Formula & Symmetry & System & experiment & Theory & Remark & Calculated Eg [eV] \\
\hline
MgNa2SnS4 & I-4 & on the lattice of MgNa2SnSe4 & - & HSE06 hybrid DFT & doubtful: it relaxed to a cell whose proportions differ from the given one's by over 8% & 3.24 \\
Fe7Ni2 & P-3m1 & - & - & DFT-LDA & - & 0.00 \\
CaBiSe2Br & C2/m & (001) biaxial strain, ε = +1.5% & - & DD-PBE0 & - & 2.25 \\
AgNi2VS4 & P-42m & (001) biaxial strain, ε = +2% & - & v2-sregTM & - & 0.00 \\
Ni3Ga & I4/mmm & +1.5% [110] uniaxial strain, lateral dimensions fixed & unstrained Ni3Ga (Cu3Au type, Pm-3m): band gap 0 eV (a metal, no gap) & HISS & - & 0.00 \\
A15 V3Au & - & - & band gap 0 eV (A15, a metal, no gap) & HSE12 & - & 0.00 \\
C4H11NO2S & Pmn21 & - & - & r2SCAN+D3(BJ) & - & 6.70 \\
ZnFeIr2 & Fm-3m & - & - & DFT-LDA & - & 0.00 \\
Co7Pt & Fm-3m & (001) biaxial strain, ε = +1% & - & DFT (PBEsol) & - & 0.00 \\
TaVW2 & Fm-3m & - & - & SCAN & - & 0.00 \\
TiHfCr & Imma & - & - & OFR2 & - & 0.00 \\
Ir2Co3PtAl2 & Pmmm & biaxially strained by +1% in the (001) plane, cell otherwise fixed & - & HSE06 hybrid DFT & - & 0.00 \\
AgCu2Cl4 & P-42m & at 2 GPa & - & r2SCAN meta-GGA & - & 0.00 \\
Ta2WVTe8 & P3m1 & (0001) biaxial strain, ε = -0.8% & - & HSE06 hybrid DFT & - & 0.00 \\
tungstia & Pbcn & +3.6% [001] uniaxial strain, lateral dimensions fixed & WO3 (P21/c): band gap 2.8 eV (n-type) & PBEsol0 & - & 3.52 \\
Hf2TiSe6 & C2/m & uniaxially strained by -1% along [010] & - & HSE06+D3 & - & 0.59 \\
SiSSe & Pm & - & - & TASK & - & 1.90 \\
TiCr5Al2 & P-4m2 & on the lattice of TiCr5Ga2 & - & HSE06 hybrid DFT & - & 0.00 \\
La4AsPTe2 & Pmm2 & (001) biaxial strain, ε = -1% & - & optB88-vdW & - & 0.00 \\
CoSbSe4 & C2/m & - & - & HSEsol & - & 0.00 \\
Cr2AlC MAX phase & P63/mmc & - & band gap 0 eV (MAX phase, a metal, no gap) & optB86b-vdW & - & 0.00 \\
MgZrGa6 & C2/m & P4/mmm configuration & - & HSE06 hybrid DFT & - & 0.00 \\
TiNbN2 & P4/mmm & +1.6% biaxial strain in the (001) plane & - & HSE06 hybrid DFT & - & 0.00 \\
rock-salt radium oxide & - & - & - & r2SCAN meta-GGA & - & 2.25 \\